formula & case & functional & remark & result \\
\hline
amorphous indium-gallium oxide (1:1 In:Ga) & O atom (neighbours Ga at 1.88 Å (which has 4 O), In at 2.05 Å (4 O), In at 2.13 Å (5 O)), pristine structure from quench run 7 & LAK ΔSCF on r2SCAN geometries & not checked against measurements; a learned potential made the glass & ΔEB(O 1s) with respect to the pristine-film O average 0.55 eV \\
amorphous gallium-zinc oxide (2:1 Ga:Zn) & O atom (of a hydroxyl; neighbours Ga at 1.85 Å (which has 4 O), Ga at 2.09 Å (5 O); H at 0.987 Å; 0.99 Å from the defect) at interstitial H (charge +1; as a hydroxyl; nearest metals Ga at 2.3 Å, Ga at 2.4 Å, Ga at 2.6 Å, Zn at 2.6 Å and Zn at 3.0 Å) & LAK ΔSCF on r2SCAN geometries & a learned potential made the glass; without the cell's charged background, about 0.2 eV higher per unit of positive charge & ΔEB(O 1s) with respect to the pristine-film O average 1.02 eV \\
baddeleyite-type HfO₂ & Sc_Hf–Cuᵢ center, charge +2, atom: O with 1 Cu at 1.82 Å, 2 Hf at 2.16 to 2.22 Å and 1 Sc at 2.23 Å, 1.8 Å from the defect & PBEsol ΔSCF on r2SCAN geometries & such values missed their lab check; less sure, as charge may have moved towards the hole & O 1s XPS chemical shift vs. the equivalent site in the defect-free crystal 0.99 eV; O 1s XPS chemical shift vs. the mean of all oxygen sites in the defect-free crystal 0.75 eV \\
sapphire (Al₂O₃) & Y_Al–Oᵢ center, charge 0, atom: O with 1 O at 1.43 Å and 3 Al at 1.85 to 1.97 Å, bonded to the defect's own O & HSE06 ΔSCF on r2SCAN geometries & such values missed their lab check & EB(O 1s) − EB(O 1s, perfect crystal) 2.36 eV \\